First-principles data

Task: estimate the RPBE ΔSCF on r2SCAN+rVV10 geometries result for a surface Ru atom (bonded to H and 9 Ru, and to C of the adsorbate; level with the adsorbate-free surface's top heavy atom; one of 3 alike) beside reacted GaEt3 (split into C2H5Ga (on Ru) and 2 × C2H5 (on Ru)) on clean (0001) surface of ruthenium (adsorbate coverage of 0.99 per nm²) (remark: its lab check passed, but had no case like this; other products may be lower).
Answer: Ru 3d5/2 core-level binding energy (CLBE, Fermi-level reference, aligned to one measured peak) 279.77 eV and Ru 3d5/2 chemical shift referenced to the substrate's own Ru 3d5/2 line -0.22 eV

Q: What does DFT (LDA) give for ZrO₂:Si (Pca2₁, Si on 6.25% of cation sites) (ε = -1% (biaxial), (001) film, Zr₃₀Si₂O₆₄ SQS supercell, uniform P reversal along the tetragonal-mediated path) (remark: the same calculation in r2SCAN+rVV10 missed its lab check; real films switch at far lower fields)?
A: The theoretical intrinsic coercivity from the steepest slope of the polarization-reversal path, forward is 10.4 MV/cm and the intrinsic coercive field from the maximum slope of the switching path, backward is 14.4 MV/cm.

Task: estimate the HSE06 on r2SCAN geometries result for a Ga atom (neighbours O at 1.83, 1.84 and 1.87 Å; nearest metal Zn at 2.95 Å; 1.78 Å from the defect) with the most spin in its sphere at an O vacancy (charge +1; the missing O was bonded to 1 Ga and 2 Zn; nearest metals Ga at 1.8 Å, Zn at 2.0 Å, Zn at 2.4 Å, Zn at 3.5 Å and Zn at 3.7 Å) in In-Ga-Zn oxide (amorphous, 1:1:2 metal atomic ratio) (remark: not checked against measurements; a learned potential made the glass; this method's Ga and In couplings were 30 to 70% too small in two measured radicals; the isotropic part lacks core polarization; this form is never the stable one in HSE06).
Answer: ⁶⁹Ga isotropic HFC constant 1477 MHz, ⁶⁹Ga hyperfine tensor principal component with the smallest absolute value 1414 MHz, ⁶⁹Ga hyperfine tensor eigenvalue of second-largest magnitude 1418 MHz and largest-magnitude principal value of the ⁶⁹Ga hyperfine tensor 1599 MHz

Task: estimate the HSE06 on r2SCAN geometries result for a Zn atom (bonded to 5 O; to 3 O without the defect; 3.73 Å from the defect) at an O vacancy holding one H (charge -1; as H on metal; the missing O was bonded to 1 In and 3 Zn; nearest metals Zn at 1.9 Å, Zn at 2.0 Å, Zn at 2.1 Å, In at 2.1 Å and Zn at 3.0 Å) in amorphous In-Zn mixed oxide with a molar In-to-Zn ratio of 1:3 (remark: such values missed their lab check; a learned potential made the glass; it may ionize in a larger cell; metals trap two of the electrons, and in HSE06 such forms are almost never as stable as charge +1).
Answer: QCC C_Q for Zn-67 16.6 MHz